| crystal | functional | remark | result |
|---|---|---|---|
| Co/Cu(100) (single adatom, 1.5% biaxial compression) | DFT-PBEsol | not checked against measurements | lowest-barrier direction's hop activation energy 0.721 eV; adatom–substrate atom exchange barrier 1.005 eV |
| individual Ti adatom on the Ru(0001) slab with all fcc sites occupied by H atoms | r2SCAN+rVV10 | this method missed its lab check on barriers; it has partly or wholly broken a bond of the surface | lowest-barrier direction's hop activation energy 0.578 eV |
| single Cu adatom on fcc Co(100) | r2SCAN+rVV10 | this method missed its lab check on barriers | lowest-barrier direction's hop activation energy 0.443 eV |
| a single W adatom on Ta(110) with Sn in a quarter of its top layer | RPBE | not checked against measurements; the added element's arrangement is assumed | lowest-barrier direction's hop activation energy 1.441 eV; adatom–substrate atom exchange barrier 0.793 eV |
| adsorbed Cu monomer on Ir(111) stretched biaxially by 1.5% | RPBE | not checked against measurements | lowest-barrier direction's hop activation energy 0.138 eV |
| isolated Cu adatom on a pseudomorphic Pt monolayer on W(110) | DFT-PBEsol | not checked against measurements; the added element's arrangement is assumed | lowest-barrier direction's hop activation energy 0.321 eV |
| a single Pt adatom on Pt(111) under 1.5% of biaxial compression | RPBE | not checked against measurements | lowest-barrier direction's hop activation energy 0.292 eV |
| single F atom adsorbed on Mo(110) | r2SCAN+rVV10 | this method missed its lab check on barriers | lowest-barrier direction's hop activation energy 0.062 eV; second-lowest directional hopping barrier for surface diffusion 0.290 eV |